Simulation summary

NbCu2Ag (P4/mmm)
functional: LDA
density of states within about 0.2 eV of the Fermi level: 0.580 states/eV per atom
mean Fermi velocity: 4.831 10⁵ m/s

wurtzite-derived Mg<sub>2</sub>N<sub>3</sub>Sb, uniaxial strain ε = -1.6% along [001]
functional: PET-OMat-S (machine-learned potential)
mean lattice thermal conductivity at 300 K: 33.05 W/(m K)
mean lattice thermal conductivity at 300 K with a single isotope of each element: 34.23 W/(m K)

BeHgMg<sub>2</sub>Te<sub>6</sub>Zn<sub>2</sub> (C2)
functional: r2SCAN
shortest distance from Te to its first shell of neighbours: 2.476 Å
longest distance from Te to its first shell of neighbours: 2.842 Å

AuIn<sub>3</sub>Pd<sub>2</sub> (P4/mmm)
functional: HSE06
density of states within about 0.2 eV of the Fermi level: 0.234 states/eV per atom

SSe<sub>7</sub>Zr<sub>4</sub> (Cm)
functional: LDA
volume: 23.6 Å³/atom

AsF<sub>3</sub>O<sub>4</sub>Sn<sub>3</sub> (R3)
functional: LDA
hole mass (harmonic mean over directions): 1.508 m_e

AuNiPb<sub>2</sub> (P-3m1)
functional: r2SCAN
volume: 21.9 Å³/atom

IrRh (P4/mmm)
functional: PET-OMat-S (machine-learned potential)
volume: 14.3 Å³/atom

RbKPb2Sb2 (P4mm)
functional: MACE-MPA-0 (machine-learned potential)
formation energy: -0.28 eV/atom

indium monoselenide (Cm)
functional: GW (G0W0 from r²SCAN)
calculated band gap: 1.29 eV
lab value: InSe (γ): band gap = 1.25 eV (direct, bulk)

MnAl2S2Se2 (P1)
functional: GW (G0W0 from HSE06)
calculated band gap: 4.13 eV

AlKTe<sub>2</sub> (I4/mcm)
functional: PET-MAD-S 1.6 (machine-learned potential)
formation energy: -0.99 eV/atom

CaCuF6 (R-3)
functional: PBEsol+SOC
largest spin moment on one atom: 0.488 μB
largest orbital moment on one atom, in size: 0.033 μB

lanthanum disulfide (C2/m)
functional: PBEsol
remark: without LO-TO splitting
highest zone-center phonon frequency: 412 cm-1

TiZn<sub>2</sub> (P-62m)
functional: SevenNet-0 (machine-learned potential)
formation energy: -0.21 eV/atom

BiLuO<sub>4</sub> (P2/c)
functional: PET-OMat-S+D3(BJ) (machine-learned potential)
shear modulus (Hill average): 45.88 GPa
Young's modulus (Hill average): 123.3 GPa
Poisson's ratio (Hill average): 0.344
longitudinal speed of sound in a polycrystal: 4.441 km/s
transverse speed of sound in a polycrystal: 2.165 km/s
elastic Debye temperature: 310.7 K